First-principles data

Crystal & System & Functional & Remark & Result \\
\hline
a-SiO2 with a surface OH coverage of 4.1 per nm² & reaction O-H* + HfCpCl3 → O-Hf(C5H5)Cl2* + HCl (HfCpCl3 = trichloro(cyclopentadienyl)hafnium) at a full inhibitor layer of (dimethylamino)trimethylsilane (bound by SiMe3(NMe2) + H* → SiC3H9* + C2H7N; 2.8 per nm²), 1.45 nm² slab cell, gas phase at 10 Pa & transition-state theory on HSE06-D3(BJ)//r2SCAN+rVV10 & not checked against measurements; one patch of a glass that a learned potential made; the slab has a lower form; with estimated vibrations & log10 of the site-normalized net reaction rate in s⁻¹ at 150 °C, with competing channels neglected -21.0; log10 of the site-normalized net reaction rate in s⁻¹ at 250 °C, with competing channels neglected -17.5; log10 of the site-normalized net reaction rate in s⁻¹ at 350 °C, with competing channels neglected -15.1 \\
benzotriazole adsorbed on TiN(111), with a full layer of O in the places of the next N, and H on one O in three & 1.08 intact molecules per nm² & rev-vdW-DF2 & not checked against measurements; an idealized termination & adsorption energy (negative if bound) -0.97 eV \\
amorphous oxide with a metal composition of In:Ga:Zn = 2:1:3 & Zn atom (bonded to 4 O; 2.70 Å from the defect) at an O vacancy holding one H (charge -1; as H on metal; the missing O was bonded to 1 In, 2 Ga and 1 Zn; nearest metals Ga at 1.3 Å, In at 1.7 Å, Zn at 2.7 Å, Ga at 3.1 Å and Zn at 3.3 Å) & DFT (r2SCAN) & not checked against measurements; a learned potential made the glass; metals trap two of the electrons, and in HSE06 such forms are almost never as stable as charge +1; without the cell's charged background, about 0.2 eV higher per unit of positive charge; with the core hole its sign may differ & Zn 1s binding energy shift in the initial-state approximation, relative to the Zn mean in the pristine film 0.08 eV; Zn 1s binding energy shift without final-state effects, relative to the same atom in the absence of the defect 0.27 eV \\
amorphous oxide with a metal composition of In:Ga:Zn = 4:2:3 & O atom (bonded to 1 In, 1 Ga and 1 Zn; 2.89 Å from the defect) at interstitial H (charge -1; as H on metal; nearest metals In at 1.9 Å, In at 1.9 Å, Zn at 3.5 Å, Zn at 3.5 Å and In at 3.6 Å) & DFT (r2SCAN) & such values missed their lab check; a learned potential made the glass; usually not the lowest form at this charge; includes a lasting rearrangement of the glass & C_Q(¹⁷O) 3.42 MHz; asymmetry parameter η of the electric field gradient tensor 0.15 \\